DFT results

tungsten monocarbide (P-6m2, no. 187), P in an interstitial position (P_i), P pushes one C aside and takes its lattice position, PH3/H2 atmosphere at 1 bar of each gas, barring compound formation | r²SCAN (remark: not checked against measurements; the small cell strains the interstitial, raising its energy) | log10 of the equilibrium concentration of dissolved P in atoms per host atom at 100 °C: -79.9 | log10 of the equilibrium concentration of dissolved P in atoms per host atom at 400 °C: -44.0 | log10 of the equilibrium concentration of dissolved P in atoms per host atom at 800 °C: -27.2
rhombohedral LaAlO3 (R-3c), Hf on Al's site next to a vacancy of O, in its lowest form at each charge | HSE06 (remark: not checked against measurements) | (+/0) level relative to the valence band maximum: 5.04 eV
SiHMe3 adsorbed on hydroxylated bixbyite Y2O3(111), with 3.1 bridging OH per nm², associative (non-dissociative) adsorption at 0.52 nm⁻² | r²SCAN+rVV10 (remark: at best metastable, as a reacted form is lower in r2SCAN+rVV10) | surface preparation energy (distortion to the adsorption geometry): 0.05 eV | E_def(adsorbate): 0.02 eV | E_int between the deformed adsorbate and surface: -0.72 eV | dispersion component of the adsorption energy from the nonlocal correlation functional: -0.36 eV
wurtzite gallium(III) nitride, defect pair of Cd at the Ga position and Mg at the Ga position (Cd_Ga–Mg_Ga), μ_tot(q = 0) = 2 μB, μ_tot(q = -1) = 1 μB | HSE06 + one-dimensional multiphonon theory (remark: from an extrapolated curve; near or past the s-wave limit, so it only shows fast capture; such values missed their lab check badly, and real capture can be far faster) | direct multiphonon hole capture cross-section at 300 K, charge state -1: 7.9e-13 cm² | direct multiphonon hole capture cross-section at 150 K, charge state -1: 1.5e-12 cm² | direct multiphonon hole capture cross-section at 450 K, charge state -1: 5.4e-13 cm² | hole capture coefficient Cp at 300 K by direct multiphonon capture, initial charge state -1: 8e-06 cm³/s | apparent activation energy Eσ for hole capture at charge -1, from the cross-section near 300 K: -0.02 eV